First-principles data

At the r²SCAN level, IrSn on amorphous ZrO2 (remark: a learned potential made the glass; this method failed a lab check: effective work function on HfO₂) shows an eWF of 4.330 eV.
According to r²SCAN, crystalline Ti3Ta on amorphous Al2O3 with 4.5 O/nm² between them (remark: a learned potential made the glass; this method failed its lab check) has an eWF of 3.926 eV.
According to r²SCAN, amorphous ZrO2 with a Pb3Mo overlayer (remark: a learned potential made the glass; this method failed a lab check: effective work function on HfO₂) has an eWF of 4.163 eV.
At the r²SCAN level, amorphous ZrO2 with a crystalline Hf3Al overlayer, with 2 O/nm² at the interface (remark: a learned potential made the glass; this method failed its lab check) shows an eWF of 3.743 eV.
At the r²SCAN level, largely disordered AlCu on amorphous ZrO2 with 4.5 O/nm² between them (remark: a learned potential made the glass; this method failed its lab check) shows an eWF of 3.622 eV.
According to r²SCAN, amorphous HfO2 with a Pt3Be overlayer (remark: a learned potential made the glass; this method failed a lab check: effective work function on HfO₂) has an eWF of 4.810 eV.
At the r²SCAN level, amorphous ZrO2 with a Mg3Ir overlayer (remark: a learned potential made the glass; this method failed a lab check: effective work function on HfO₂) shows an eWF of 3.557 eV.
At the r²SCAN level, crystalline TiZrC2 on amorphous Al2O3 with 7 O/nm² between them (remark: a learned potential made the glass; this method failed its lab check) shows an eWF of 4.117 eV.
At the r²SCAN level, amorphous ZrO2 with a crystalline Au overlayer, with 2 O/nm² at the interface (remark: a learned potential made the glass; this method failed its lab check) shows an eWF of 5.587 eV.
According to r²SCAN, Pd on amorphous HfSiO4 (remark: a learned potential made the glass; this method failed a lab check: effective work function on HfO₂) has an eWF of 5.349 eV.
According to r²SCAN, amorphous Al2O3 with an InTa overlayer (remark: a learned potential made the glass; this method failed a lab check: effective work function on HfO₂) has an eWF of 4.171 eV.
According to r²SCAN, amorphous Al2O3 with a crystalline TiZr overlayer, with 2 O/nm² at the interface (remark: a learned potential made the glass; this method failed its lab check) has an eWF of 3.545 eV.
At the r²SCAN level, amorphous HfO2 with a largely disordered BaTi overlayer, with 2 O/nm² at the interface (remark: a learned potential made the glass; this method failed its lab check) shows an eWF of 3.334 eV.
According to r²SCAN, amorphous Al2O3 with a crystalline HfMoN2 overlayer, with 4.5 O/nm² at the interface (remark: a learned potential made the glass; this method failed its lab check) has an eWF of 5.127 eV.
According to r²SCAN, amorphous Al2O3 with a largely disordered NiTa overlayer, with 2 O/nm² at the interface (remark: a learned potential made the glass; this method failed its lab check) has an eWF of 3.831 eV.
At the r²SCAN level, largely disordered CaMo on amorphous ZrO2 with 2 O/nm² between them (remark: a learned potential made the glass; this method failed its lab check) shows an eWF of 3.581 eV.